According to LDA, CaCd4Se4Te in Cm, #8 has a theoretical electronic band gap of 0.0 eV. At the PBEsol level, Hf2ZrPbO8 (hafnium zirconium lead oxide) in I-4, #82 shows an average electron effective mass of 0.69 m_0. At the r²SCAN level, CaAl2Te4 (calcium aluminum telluride) in P4/nbm, #125 (+1% biaxial strain in (001), no Poisson relaxation) shows a theoretical minimum vertical band gap of 1.804 eV. According to optB86b-vdW, RbO3 (rubidium oxide) in P21, #4 (remark: doubtful: it includes the strain energy of another functional's geometry) has a ΔHf of -0.8 eV atom⁻¹. At the HSE06 level, Al5N3PAs in Imm2, #44 shows a theoretical minimum vertical band gap of 0.962 eV. At the vdW-DF3-opt1 level, Mg3Cd3Se5Te in P3m1, #156 shows a V/N of 28 Å3/atom. According to LDA, In3GaPSb3 in Pm, #6 ([001]–[010] shear strain: +4.5%) has a theoretical electronic band gap of 0.0 eV. According to MS0, In5P3Sb2 in R3m, #160 has a V/N of 29 Å3/atom. According to PBEsol, PdAuSn intermetallic in F-43m, #216 (remark: doubtful: the cell is unstable against strain in DFT) has an elastic constant C11 of 104.2 GPa, an elastic constant C12 of 122.9 GPa and an elastic constant C44 of -16.83 GPa. At the rVV10 level, W2CrSe4Te2 in P3m1 (-3.6% uniaxial strain along [0001], other dimensions held) (remark: not the ground state; doubtful) shows a strain energy Es of 5.949 meV/atom and a uniaxial tensile stress (negative in compression) of -2.557 GPa. According to PBEsol, Na2Ga2S2TeSe in Pm, #6 (remark: without LO-TO splitting) has a maximum zone-center phonon frequency (no LO-TO splitting) of 446 cm-1. According to r2SCAN+D3(BJ), Cu2MoBr6 (copper molybdenum bromide) in R-3, #148 (under biaxial strain of +2.4% in the (0001) plane) (remark: without LO-TO splitting) has a maximum zone-center phonon frequency (no LO-TO splitting) of 218 cm-1.